Simulation summary

When Fe4O5 (Cmcm) is calculated with r2SCAN+U, the modulus of rigidity (G) is 69 GPa and the modulus of elasticity in tension is 186 GPa.
We ran r2SCAN+U on hexagonal MnKP3O9 (P-6c2) and found that its modulus of rigidity (G) is 28 GPa and its modulus of elasticity in tension is 73 GPa.